Simulation summary

hexagonal Y₁₀Sn₃Te₃ [No. 189], 119Sn Mössbauer spectroscopy / r²SCAN / Sn isomer shift relative to CaSnO₃ or SnO₂: 1.75 mm/s / ΔE_Q(Sn): -0.66 mm/s / principal EFG component V_zz at the Sn site: 7.88 ×10²¹ V/m² / Sn-site field-gradient asymmetry parameter: 0.32
hexagonal Ti₄ZnSnN₂ [No. 187], 119Sn Mössbauer spectroscopy / r²SCAN / Sn isomer shift relative to CaSnO₃ or SnO₂: 1.98 mm/s / ΔE_Q(Sn): 2.21 mm/s / principal EFG component V_zz at the Sn site: -26.6 ×10²¹ V/m² / Sn-site field-gradient asymmetry parameter: 0.00
monoclinic SrAg₂SnSe₂S₂ [No. 5], 119Sn Mössbauer spectroscopy / r2SCAN+rVV10 / Sn isomer shift relative to CaSnO₃ or SnO₂: 1.48 mm/s / ΔE_Q(Sn): 0.16 mm/s / principal EFG component V_zz at the Sn site: -1.86 ×10²¹ V/m² / Sn-site field-gradient asymmetry parameter: 0.18
monoclinic CsLiSnCl₄ [No. 11], 119Sn Mössbauer spectroscopy / r2SCAN+rVV10 / Sn isomer shift relative to CaSnO₃ or SnO₂: 3.76 mm/s / ΔE_Q(Sn): 1.14 mm/s / principal EFG component V_zz at the Sn site: -13.8 ×10²¹ V/m² / Sn-site field-gradient asymmetry parameter: 0.02
monoclinic Au₃Sn₂Bi₂ [No. 12], 119Sn Mössbauer spectroscopy / r2SCAN+rVV10 / Sn isomer shift relative to CaSnO₃ or SnO₂: 2.34 mm/s / ΔE_Q(Sn): -0.75 mm/s / principal EFG component V_zz at the Sn site: 9.04 ×10²¹ V/m² / Sn-site field-gradient asymmetry parameter: 0.08
Rb2HgSnBr6 [R-3], 119Sn Mössbauer spectrum / r2SCAN+rVV10 / Sn isomer shift relative to CaSnO₃ or SnO₂: 3.96 mm/s / ΔE_Q(Sn): -0.11 mm/s / principal EFG component V_zz at the Sn site: 1.37 ×10²¹ V/m² / Sn-site field-gradient asymmetry parameter: 0.00
monoclinic Sn₂PO₄ [No. 5], 119Sn Mössbauer spectroscopy / r2SCAN+rVV10 / Sn isomer shift relative to CaSnO₃ or SnO₂: 2.94 mm/s / ΔE_Q(Sn): 2.27 mm/s / principal EFG component V_zz at the Sn site: -24.2 ×10²¹ V/m² / Sn-site field-gradient asymmetry parameter: 0.92
orthorhombic Fr₂MgSn [No. 63], 119Sn Mössbauer spectroscopy / r²SCAN / Sn isomer shift relative to CaSnO₃ or SnO₂: 2.11 mm/s / ΔE_Q(Sn): 0.32 mm/s / principal EFG component V_zz at the Sn site: -3.46 ×10²¹ V/m² / Sn-site field-gradient asymmetry parameter: 0.91
La4SnTe2Se [P2/m], 119Sn Mössbauer spectrum / r2SCAN+rVV10 / Sn isomer shift relative to CaSnO₃ or SnO₂: 1.98 mm/s / ΔE_Q(Sn): -0.10 mm/s / principal EFG component V_zz at the Sn site: 1.17 ×10²¹ V/m² / Sn-site field-gradient asymmetry parameter: 0.49
monoclinic SnIrSe₄ [No. 12], 119Sn Mössbauer spectroscopy / r2SCAN+rVV10 / Sn isomer shift relative to CaSnO₃ or SnO₂: 1.83 mm/s / ΔE_Q(Sn): 0.62 mm/s / principal EFG component V_zz at the Sn site: -7.12 ×10²¹ V/m² / Sn-site field-gradient asymmetry parameter: 0.52
orthorhombic Mg₂AgSn₂ [No. 65], 119Sn Mössbauer spectroscopy / r²SCAN / Sn isomer shift relative to CaSnO₃ or SnO₂: 2.61 mm/s / ΔE_Q(Sn): -0.19 mm/s / principal EFG component V_zz at the Sn site: 2.27 ×10²¹ V/m² / Sn-site field-gradient asymmetry parameter: 0.18
rhombohedral SrCrSn(PO₄)₃ [No. 148], 119Sn Mössbauer spectroscopy / r²SCAN / Sn isomer shift relative to CaSnO₃ or SnO₂: -0.25 mm/s / ΔE_Q(Sn): 0.11 mm/s / principal EFG component V_zz at the Sn site: -1.28 ×10²¹ V/m² / Sn-site field-gradient asymmetry parameter: 0.00
orthorhombic Pd₁₄CuSn [No. 38], 119Sn Mössbauer spectroscopy / r²SCAN / Sn isomer shift relative to CaSnO₃ or SnO₂: 1.46 mm/s / ΔE_Q(Sn): -0.35 mm/s / principal EFG component V_zz at the Sn site: 3.82 ×10²¹ V/m² / Sn-site field-gradient asymmetry parameter: 0.83
HfFeCoSn [F-43m], 119Sn Mössbauer spectrum / r²SCAN / Sn isomer shift relative to CaSnO₃ or SnO₂: 1.18 mm/s / ΔE_Q(Sn): 0.12 mm/s / principal EFG component V_zz at the Sn site: -1.47 ×10²¹ V/m² / Sn-site field-gradient asymmetry parameter: 0.00
Zr3SnO8 [I-42m], 119Sn Mössbauer spectrum / r²SCAN / Sn isomer shift relative to CaSnO₃ or SnO₂: 0.33 mm/s / ΔE_Q(Sn): -0.76 mm/s / principal EFG component V_zz at the Sn site: 9.12 ×10²¹ V/m² / Sn-site field-gradient asymmetry parameter: 0.00
orthorhombic Nb₁₂SnSb₃ [No. 47], 119Sn Mössbauer spectroscopy / r²SCAN / Sn isomer shift relative to CaSnO₃ or SnO₂: 1.38 mm/s / ΔE_Q(Sn): -0.06 mm/s / principal EFG component V_zz at the Sn site: 0.68 ×10²¹ V/m² / Sn-site field-gradient asymmetry parameter: 0.51
La3SnN [P63/mmc], 119Sn Mössbauer spectrum / r2SCAN+rVV10 / Sn isomer shift relative to CaSnO₃ or SnO₂: 1.77 mm/s / ΔE_Q(Sn): -0.02 mm/s / principal EFG component V_zz at the Sn site: 0.22 ×10²¹ V/m² / Sn-site field-gradient asymmetry parameter: 0.00
orthorhombic AgAu₂Sn₂ [No. 71], 119Sn Mössbauer spectroscopy / r²SCAN / Sn isomer shift relative to CaSnO₃ or SnO₂: 2.32 mm/s / ΔE_Q(Sn): -0.29 mm/s / principal EFG component V_zz at the Sn site: 3.39 ×10²¹ V/m² / Sn-site field-gradient asymmetry parameter: 0.46
La2Cu3SnGe4 [P-4m2], 119Sn Mössbauer spectrum / r²SCAN / Sn isomer shift relative to CaSnO₃ or SnO₂: 1.98 mm/s / ΔE_Q(Sn): 0.98 mm/s / principal EFG component V_zz at the Sn site: -11.8 ×10²¹ V/m² / Sn-site field-gradient asymmetry parameter: 0.00
cubic V₆AuSn [No. 200], 119Sn Mössbauer spectroscopy / r²SCAN / Sn isomer shift relative to CaSnO₃ or SnO₂: 1.49 mm/s / ΔE_Q(Sn): -0.17 mm/s / principal EFG component V_zz at the Sn site: 2.09 ×10²¹ V/m² / Sn-site field-gradient asymmetry parameter: 0.00
monoclinic LaSnBr₅ [No. 11], 119Sn Mössbauer spectroscopy / r2SCAN+rVV10 / Sn isomer shift relative to CaSnO₃ or SnO₂: 4.12 mm/s / ΔE_Q(Sn): 0.47 mm/s / principal EFG component V_zz at the Sn site: -5.43 ×10²¹ V/m² / Sn-site field-gradient asymmetry parameter: 0.55
Ni2ZnSn [Fm-3m], 119Sn Mössbauer spectrum / r²SCAN / Sn isomer shift relative to CaSnO₃ or SnO₂: 1.30 mm/s / ΔE_Q(Sn): 0.00 mm/s
orthorhombic Ca₄InSnP₂ [No. 38], 119Sn Mössbauer spectroscopy / r2SCAN+rVV10 / Sn isomer shift relative to CaSnO₃ or SnO₂: 2.38 mm/s / ΔE_Q(Sn): -0.92 mm/s / principal EFG component V_zz at the Sn site: 11.0 ×10²¹ V/m² / Sn-site field-gradient asymmetry parameter: 0.30
orthorhombic calcium orthostannate [No. 64], 119Sn Mössbauer spectroscopy / r²SCAN / Sn isomer shift relative to CaSnO₃ or SnO₂: 0.09 mm/s / ΔE_Q(Sn): 0.66 mm/s / principal EFG component V_zz at the Sn site: -7.71 ×10²¹ V/m² / Sn-site field-gradient asymmetry parameter: 0.48